{"formula": "a-Se₈₁S₁₁Sn₈", "xc": "r2SCAN with HSE06's shift", "remark": "a learned potential made the glass; this method failed a lab check: Tauc gap, between like materials", "calculated band gap energy by the Tauc method [eV]": 1.441}
{"formula": "amorphous Ge13S64Se23", "xc": "r2SCAN with HSE06's shift", "remark": "a learned potential made the glass; this method failed a lab check: Tauc gap, between like materials", "calculated band gap energy by the Tauc method [eV]": 2.128}
{"formula": "a-La₂O₃–WO₃–Nb₂O₅ (33.8 mol% La₂O₃, 46.2 mol% WO₃, 20 mol% Nb₂O₅)", "xc": "r2SCAN with HSE06's shift", "remark": "a learned potential made the glass", "calculated band gap energy by the Tauc method [eV]": 4.584, "real part of the refractive index at 633 nm": 2.009}
{"formula": "a-B₂O₃–SiO₂–Al₂O₃–BaO (17.4 mol% B₂O₃, 34.9 mol% SiO₂, 16.8 mol% Al₂O₃, 30.9 mol% BaO)", "xc": "r2SCAN with HSE06's shift", "remark": "a learned potential made the glass", "calculated band gap energy by the Tauc method [eV]": 6.307, "real part of the refractive index at 633 nm": 1.596}
{"formula": "a-SiO₂–B₂O₃–Al₂O₃ (79.5 mol% SiO₂, 17.5 mol% B₂O₃, 3 mol% Al₂O₃)", "xc": "r2SCAN with HSE06's shift", "remark": "a learned potential made the glass", "calculated band gap energy by the Tauc method [eV]": 7.925, "real part of the refractive index at 633 nm": 1.470}
{"formula": "a-HfO₂–SiO₂–MgO–TiO₂ (45 mol% HfO₂, 28 mol% SiO₂, 18 mol% MgO, 9 mol% TiO₂)", "xc": "r2SCAN with HSE06's shift", "remark": "a learned potential made the glass", "calculated band gap energy by the Tauc method [eV]": 4.362, "real part of the refractive index at 633 nm": 1.894}
{"formula": "a-HfO₂-ZrO₂-TiO₂ (molar ratio 74:21:5)", "xc": "r2SCAN with HSE06's shift", "remark": "a learned potential made the glass", "calculated band gap energy by the Tauc method [eV]": 4.592, "real part of the refractive index at 633 nm": 2.138}
{"formula": "a-Te₄₄Ge₃₂As₂₄", "xc": "r2SCAN with HSE06's shift", "remark": "a learned potential made the glass; this method failed a lab check: Tauc gap, between like materials", "calculated band gap energy by the Tauc method [eV]": 0.524}
{"formula": "a-SiO₂–TiO₂–Nb₂O₅ (63.9 mol% SiO₂, 31.4 mol% TiO₂, 4.7 mol% Nb₂O₅)", "xc": "r2SCAN with HSE06's shift", "remark": "a learned potential made the glass", "calculated band gap energy by the Tauc method [eV]": 4.708, "real part of the refractive index at 633 nm": 1.715}
{"formula": "a-B₀.₃₇Al₀.₃₆Si₀.₂₇O₀.₉₆N₀.₄₅", "xc": "r2SCAN with HSE06's shift", "remark": "a learned potential made the glass", "calculated band gap energy by the Tauc method [eV]": 5.617, "real part of the refractive index at 633 nm": 1.699}
{"formula": "a-HfO₂–Ta₂O₅–Sc₂O₃ (74.2 mol% HfO₂, 19.5 mol% Ta₂O₅, 6.3 mol% Sc₂O₃)", "xc": "r2SCAN with HSE06's shift", "remark": "a learned potential made the glass", "calculated band gap energy by the Tauc method [eV]": 4.940, "real part of the refractive index at 633 nm": 2.115}
{"formula": "amorphous Si61Ca39 oxide", "xc": "r2SCAN with HSE06's shift", "remark": "a learned potential made the glass", "calculated band gap energy by the Tauc method [eV]": 6.564, "real part of the refractive index at 633 nm": 1.612}
{"formula": "a-Ta₂O₅–TiO₂ (33.3 mol% Ta₂O₅, 66.7 mol% TiO₂)", "xc": "r2SCAN with HSE06's shift", "remark": "a learned potential made the glass", "calculated band gap energy by the Tauc method [eV]": 4.164, "real part of the refractive index at 633 nm": 2.276}
{"formula": "a-Nb₂O₅–SiO₂ (43.9 mol% Nb₂O₅, 56.1 mol% SiO₂)", "xc": "r2SCAN with HSE06's shift", "remark": "a learned potential made the glass", "calculated band gap energy by the Tauc method [eV]": 4.468, "real part of the refractive index at 633 nm": 1.859}
{"formula": "a-SiO₂–B₂O₃–CaO–Al₂O₃ (44.6 mol% SiO₂, 17.8 mol% B₂O₃, 28 mol% CaO, 9.6 mol% Al₂O₃)", "xc": "r2SCAN with HSE06's shift", "remark": "a learned potential made the glass", "calculated band gap energy by the Tauc method [eV]": 6.931, "real part of the refractive index at 633 nm": 1.551}
{"formula": "a-Ta₂O₅-Nb₂O₅ (molar ratio 57:43)", "xc": "r2SCAN with HSE06's shift", "remark": "a learned potential made the glass", "calculated band gap energy by the Tauc method [eV]": 4.387, "real part of the refractive index at 633 nm": 2.112}